* ferroelectric orthorhombic hafnium oxide, Ta_{Hf}–Al_{Hf} center, charge-state-specific ground-state geometry: DD-r2SCAN (remark: not checked against measurements) relaxation volume for q = +1, EF at the VBM -5.9 Å3, relaxation volume for q = +1, EF at the CBM -4.1 Å3
* corundum (alumina), Cuᵢ–Zn_{Al} center, charge +1, spin 1/2, about C1 symmetry, nucleus: O with 4 Al at 1.93 to 2.08 Å and 1 Cu at 1.96 Å, 1.96 Å from the atom with the most spin: DD-PBE0 on HSE06 geometries isotropic ¹⁷O hyperfine constant A_iso -33.9 MHz, anisotropic ¹⁷O hyperfine coupling constant b (A∥ = a + 2b) -13.2 MHz, ¹⁷O quadrupole coupling constant 2.30 MHz, spin-up minus spin-down electron count in the atom's Voronoi cell 0.067 electrons
* zinc-blende gallium phosphide (No. 216), Vac_{P} defect, total magnetic moment 1 μB for q = 0 and 0 μB for q = -1: DD-r2SCAN (remark: one charge is never the lowest (negative U)) acceptor ionization energy (0/−1) 1.11 eV, (0/−1) charge transition level below the CBM 1.24 eV
* the reaction SiBr2I2* → SiBr2I* + I* on Si-terminated TiSi(210) (axes b < c < a): harmonic transition-state theory on r2SCAN+rVV10//rev-vdW-DF2 (remark: the same calculation in rev-vdW-DF2 missed its lab check on barriers; it probably has a faster way to split; no saddle, as the path falls straight to the products; further bonds break past the saddle) log10 kb (s⁻¹ per site, unit coverages) at 300 °C 3.5, reactive sticking coefficient at 300 °C (log10) 0.0
* the reaction Ru(acac)2(CO)2* → Ru(acac)(CO)2* + acac* on Ru(0001) precovered with 5.0 H per nm², 1.59 nm² cell, acac: acetylacetonate: RPBE//rev-vdW-DF2 (remark: the search may have missed a lower arrangement of the layer; DFT didn't follow the whole path; the reactant is unbound in this method, so this means little) intrinsic activation energy of the surface step, from the adsorbed reactant 0.84 eV
* reaction Ti(CH3CH(CH3)O)4(g) → Ti(s) + 3 CH3C(CH3)O(g) + CH3CH2CH3(g) + H2O(g): optB88-vdW//rev-vdW-DF2 (remark: this method missed its lab check, putting depositions too far uphill) ΔE_rxn (electronic) 5.97 eV, reaction free energy at 200 °C with each gas at 1 bar 2.46 eV, reaction free energy at 300 °C with each gas at 1 bar 1.79 eV, reaction free energy at 400 °C with each gas at 1 bar 1.13 eV
* rhodium silicide (RhSi) (No. 62), Wᵢ diffusion, short axis b, intermediate axis a, long axis c: optB86b-vdW on r2SCAN geometries (remark: not checked against measurements) migration barrier Em (∥ [010]) 1.01 eV, Em in the (100) plane 1.36 eV, Em (3D) 1.40 eV, solution energy at the highest saddle point, relative to bulk W 5.43 eV, ΔE (true interstitial − most stable form, on a host atom's site) 0.44 eV, migration barrier for purely interstitial diffusion, without occupying a host lattice site 0.56 eV
* V_O carrying 2 extra H atoms near the amorphous SiO₂/orthorhombic HfO₂(100) interface, depth into orthorhombic HfO₂ from interface 1: 0.7 Å: r2SCAN (remark: one site in one model; not checked against measurements) energy released on binding 2 free H atoms at constant charge +1 4.77 eV, energy released on binding 2 free H atoms at constant charge 0 6.10 eV, binding energy (positive if bound) relative to 2 free H atoms (Fermi level at the CBM of orthorhombic HfO2) 6.10 eV
* aqueous cleavage of the Si-O bond of Si-OH at a corner of the cage Si4O6, whose other corners bear H (a cluster model of SiO2) by acid hydrolysis with H3O⁺, microsolvated by 3 extra waters, 1 mol/L etchant, associative route: LC-ωPBE-D3(BJ)/SMD//B3LYP-D4 (remark: this method missed its lab check; probably too high, as the hydronium must stay beside the bond) activation free energy at 25 °C (largest rise from the reactants or any earlier minimum) 72.2 kJ mol⁻¹, log10 of the pseudo-first-order Eyring rate constant per bond in s⁻¹ at 25 °C and 1 mol/L etchant 0.1
* a-InGaO (In:Ga = 1:1), O atom (neighbours Ga at 1.97 Å (which has 5 O), In at 2.08 Å (5 O), In at 2.14 Å (5 O), In at 2.33 Å (7 O); 3.69 Å from the defect) at interstitial H (charge -1; as H on metal; nearest metals Ga at 1.8 Å, In at 1.9 Å, In at 3.0 Å, In at 3.6 Å and In at 3.7 Å): r2SCAN ΔSCF (remark: not checked against measurements; a learned potential made the glass; usually not the lowest form at this charge; includes a lasting rearrangement of the glass; without the cell's charged background, about 0.2 eV higher per unit of positive charge) EB(O 1s) − ⟨EB(O 1s, defect-free film)⟩ -0.67 eV
* product complex of the gas-phase ligand exchange Co(Me-amd)2 + AlH3 → CoH(Me-amd) + AlH2(Me-amd), quartet; Me-amd: N,N'-dimethylacetamidinate: PW6B95-D3(BJ)//ωB97X-D3(BJ) (remark: not checked against measurements) enthalpy relative to the separated reactants at 298 K -246.6 kJ mol⁻¹
* bare Ta(110), band of the symmetric Ta-C stretch of CH bonded to two C and two Ta (the lower in wavenumber of 2 such; 2 modes per cell) at the reacting site after the step RuCp2 → Ru(C5H5)* + C5H5*, 1.2 nm² cell: rev-vdW-DF2 (remark: the product may have lower forms) average bond length for the stretching mode 2.429 Å
* interstitial O near the interface of amorphous ZrO2 on amorphous Al2O3, 5.3 Å into the amorphous ZrO2 from interface 1, bonded to 1 O + 2 Zr at charge +2, bonded to 3 Zr at charge -2: r2SCAN (remark: one site in one model; not converged with the cell's size; its depth differs with its charge; the same calculation in HSE06 missed its lab check) U_eff = E(q+1) + E(q−1) − 2E(q) at q = 0 0.93 eV, U_eff = E(q+1) + E(q−1) − 2E(q) at q = -1 -1.27 eV
* a-GaZnO (Ga:Zn = 1:5), O atom (bonded to 1 Ga and 3 Zn; 3.95 Å from the defect) at an O vacancy holding one H (charge +1; as H on metal; the missing O was bonded to 1 Ga and 3 Zn; nearest metals Ga at 1.8 Å, Zn at 2.1 Å, Zn at 2.6 Å, Zn at 2.8 Å and Ga at 3.2 Å): r2SCAN (remark: such values missed their lab check; a learned potential made the glass) ¹⁷O quadrupole coupling constant (C_Q) -2.39 MHz, quadrupolar asymmetry parameter ηQ 0.22
* In2O3 (Ia-3) with Mn on 3.12% of the In sites (9.5×10²⁰ cm⁻³), periodic array of neutral dopants, site beside 6 O, at the undoped r2SCAN lattice, site symmetry 2, no spin-orbit coupling: TASK on r2SCAN geometries (remark: not checked against measurements; another form is close in energy, and other methods may prefer it) Mn contribution to the conduction band minimum 0.5 %, spin splitting at the bottom of the conduction band (E_minority − E_majority) 0.020 eV
* SiH₂CH₃ on CH₂CHCH₂-covered, Si-terminated NiSi₂(111) (CH₂CHCH₂ coverage 5.2 nm⁻²), supercell area of 1.15 nm²: rev-vdW-DF2 (remark: the surface itself rearranges; the layer has a lower arrangement that the search missed; the search may have missed a lower arrangement of the layer) nearest-neighbour distance from adsorbate Si to surface Si 2.43 Å, r_max(C–H), adsorbate-internal bonds 1.10 Å, d_C–Si of the adsorbed species 1.89 Å, r_max(Si–H), adsorbate-internal bonds 1.50 Å
* rhodium (Rh) (No. 225), Ar randomly substituted for Rh, 2.9 defects per 100 lattice sites: PBEsol density of states at the Fermi level 1.3 states/(eV atom)
* W_Ga + H near the interface of amorphous SiO₂ on amorphous InGaZnO₄, in the amorphous InGaZnO₄, 0.3 Å away from interface 1: HISS (remark: one site in one model; the passivant doesn't stay bonded at the defect; an unsure charge correction; its depth differs with its charge; not checked against measurements) defect passivation energy, H₂ molecule reference, mid-gap Fermi level of amorphous InGaZnO₄ (negative = energy released) -1.90 eV
* near-interface O vacancy in the nitrided SiO₂/4H-SiC system on the polar (0001) and (000-1) faces, 2.3 Å into the amorphous SiO2 from interface 1, the Si face, (0001), of 4H-SiC against nitrided SiO2, total charge +1, reaction: Si-H-Si → Si-Si + H on a nearby anion: HSE06 (remark: one path at one site in one model; the products have a lower arrangement; not checked against measurements) reaction energy ΔEr (EFS − EIS) 1.38 eV
* fluorine-on-oxygen substitutional defect in amorphous indium-gallium-zinc oxide (In:Ga:Zn molar ratio of 5:1:3): r2SCAN (remark: a learned potential made the glass; not checked against measurements; a lower hop is often missed; one hop doesn't show how mobile it is) site-to-site σ of the lowest single-hop barrier, F moving in charge state +1 0.59 eV
* amorphous In-Zn oxide (In:Zn = 2:1), O atom (bonded to 4 In; 3.99 Å from the defect) at an O vacancy (charge +2; the missing O was bonded to 3 In and 1 Zn; nearest metals In at 2.3 Å, In at 2.5 Å, In at 2.6 Å, In at 2.8 Å and Zn at 2.9 Å): HSE06 on r2SCAN geometries (remark: such values missed their lab check; a learned potential made the glass; includes a lasting rearrangement of the glass) ¹⁷O quadrupole coupling constant (C_Q) -3.31 MHz
* O vacancy with added Cl near the SiO₂/Si(001) interface (model 2), at a depth of 0.8 Å in the Si from interface 1: HSE06 (remark: one site in one model; the passivant doesn't stay bonded at the defect; its rebonding leaves an atom further out short of a bond; its depth differs with its charge; not checked against measurements) energy required to remove the Cl atom to a free neutral atom at fixed defect charge 0 1.44 eV
* a-GaZnO (Ga:Zn = 1:1), Ga atom (bonded to 5 O; 3.49 Å from the defect) at interstitial H (charge -1; as H on metal; nearest metals Ga at 1.6 Å, Zn at 2.1 Å, Ga at 2.9 Å, Zn at 3.0 Å and Zn at 3.3 Å): r2SCAN (remark: not checked against measurements; a learned potential made the glass; usually not the lowest form at this charge; without the cell's charged background, about 0.2 eV higher per unit of positive charge; with the core hole its sign may differ) initial-state Ga 1s core-level binding energy shift relative to the Ga average in the defect-free film 0.15 eV, initial-state contribution to the Ga 1s binding energy shift, referenced to the same atom with no defect present -0.05 eV
* ZrSiO4 (I41/amd), Mg on Si's site, with the pure elements as reservoirs: HSE06 (remark: not checked against measurements) formation energy with the Fermi level at midgap 3.83 eV, energetically most favorable charge state, Fermi level halfway between VBM and CBM -2 e, energy of formation for net charge -2 with the electron chemical potential at the VBM 10.29 eV
* lanthanum-substituted HfO₂ in the ferroelectric o-phase (Pca21) with a cation doping level of 6.25%, a compensating vacancy concentration of 1.56% of O sites and sequential dopant filling of adjacent (001) cation layers, σ = 0, Hf₃₀La₂O₆₃ simulation cell, monodomain, direction 1 = longest axis, direction 3 = +P defined from the fluorite structure: LDA (remark: not checked against measurements) elastic modulus C44 89 GPa, elastic modulus C55 92 GPa, elastic modulus C66 126 GPa
* Si2ON2 (Cmc21), Bi on Si's site: r2SCAN minimum Bi–N interatomic distance in charge state -3 2.26 Å, off-centre displacement of the Bi atom at charge -3 1.67 Å
* interstitial Ru in amorphous Y₂Si₂O₇, charge state q = +4, electron chemical potential at midgap, average over the cells' most stable sites: PBEsol on r2SCAN geometries (remark: not checked against measurements; a learned potential made the glass) formation energy with μ_Ru set to the energy of an isolated Ru atom -2.10 eV
* dimolybdenum carbide (Mo₂C) (No. 60), Beᵢ diffusion, cell edges ordered a < c < b: PBEsol on r2SCAN geometries (remark: not checked against measurements) Em in the (010) plane 2.03 eV, Em (3D) 2.15 eV, solution energy at the highest saddle point, relative to bulk Be 3.75 eV
* alpha-quartz GeO2 (P3121), interstitial H next to interstitial H, charge +1, spin 1/2, about C1 symmetry, nucleus: Ge with 4 O at 1.73 to 1.74 Å, 3.3 Å from the atom with the most spin: HSE06 (remark: this charge is never the stable one) e²qQ/h of ⁷³Ge 9.90 MHz, electric field gradient asymmetry parameter 0.58, spin-up minus spin-down electron count in the atom's Voronoi cell 0.015 electrons, s contribution to the site's PAW-sphere spin magnetisation 0.009 electrons, spin-up minus spin-down p occupation in the atom's PAW sphere 0.009 electrons, d-orbital spin population in the atom's PAW sphere 0.001 electrons
* aqueous cleavage of the Si-H bond of Si(CH3)3-H (a cluster model of hydrogen-rich SiC or SiCO) by HF, adduct-free direct pathway, 1 M etchant, 3 added explicit waters: DLPNO-CCSD(T)/CBS//B3LYP-D4 plus ωB97M-V/SMD solvation (remark: this method missed its lab check) Gibbs free energy of the reactant complex relative to the separated reactants at 25 °C 27.7 kJ mol⁻¹, Gibbs free energy of activation for Si–F bond formation, Si–H bond cleavage and 4 H transfers at 25 °C relative to the separated reactants 141.8 kJ mol⁻¹, G_rel of the product complex (25 °C, reference: infinitely separated reactants) -78.8 kJ mol⁻¹
* Si(111) covered with hydrogen except at the reacting site, gain peak (mostly the Si-H stretch of SiH bonded to three Si) in the infrared difference spectrum (after less before, reacting groups only, field normal to the surface, 20 cm-1 line width) of the step Si2H6(g) → Si2H5* + H* (at two neighbouring top atoms (bare Si and bare Si)), 1.2 nm² surface cell: r2SCAN+rVV10 (remark: the product may have lower forms) wave number (harmonic) 2141 cm-1
* α-quartz silica, Zr_{Si}–Al_{Si} center, total magnetic moment 1 μB for q = 0 and 0 μB for q = -1: HISS (remark: the pair isn't bound at some charges; such values missed their lab check) full width at half maximum of the emission band at 0 K for electron capture at charge 0 0.68 eV, full width at half maximum of the emission band at 0 K for hole capture at charge -1 0.58 eV